Simulation summary

Calculations on a (010)-oriented YBiO4 surface [C2/c] (16.6 Å film) with HSE06 yield a CBM depth below vacuum of 5.72 eV.

Calculations on a (11-20)-oriented ScTaN2 surface [P6_3/mmc] (6.1 Å film) with PBEsol yield a CBM depth below vacuum of 3.52 eV.

With r2SCAN+D3(BJ), we obtain for a two-dimensional (2D) nanosheet of Sn2ZnO3 [Pmmn] (2 layers) a CBM depth below vacuum of 3.06 eV.

Calculations on a (010)-oriented CdZn2Te3 surface [Imm2] (13.2 Å film) with HISS yield a CBM depth below vacuum of 3.42 eV.

Calculations on a sheet of NiO2 [P63mc] (1 layer) with optPBE-vdW yield a CBM depth below vacuum of 7.21 eV.

With PBEsol, we obtain for the (11-20) surface of Cd4HgS2Se3 [R3m] (8.5 Å film) a CBM depth below vacuum of 4.46 eV.

With mTASK, we obtain for a two-dimensional (2D) nanosheet of NbSeSI2 [P-1] (1 layer) a CBM depth below vacuum of 3.25 eV.

Calculations on a (100)-oriented InAlAsSb surface [Pmn2_1] (6.5 Å film) with LDA yield a CBM depth below vacuum of 4.57 eV.

With optB86b-vdW, we obtain for a two-dimensional (2D) nanosheet of SnPtS2Se2 [Cm] (2 layers) (remark: doubtful) a CBM depth below vacuum of 4.72 eV.

With r2SCAN+D3(BJ), we obtain for a sheet of Mo2SSe3 [Pmc21] (2 layers) (remark: doubtful) a CBM depth below vacuum of 4.53 eV.

Calculations on the (010) surface of KNaC2 [Pnma] (13.6 Å film) with PBEsol yield a CBM depth below vacuum of 0.99 eV.

Calculations on the (001) surface of HfFe4Ge6 [I-42m] (13.0 Å film) with HSE06 yield a CBM depth below vacuum of 4.68 eV.

Calculations on a two-dimensional (2D) nanosheet of cobalt(II) hexafluoroantimonate (CoSb2F12) [P-1] (1 layer) with r2SCAN+rVV10 yield a CBM depth below vacuum of 6.36 eV.

With rev-vdW-DF2, we obtain for the (100) surface of Mg2HfO4 [C2/m] (21.1 Å film) a CBM depth below vacuum of 2.61 eV.

With r²SCAN, we obtain for a (100)-oriented Na5H4F surface [C2/m] (9.7 Å film) a CBM depth below vacuum of 1.78 eV.

With rVV10, we obtain for a sheet of CdAt2 [R-3m] (4 layers) a CBM depth below vacuum of 4.67 eV.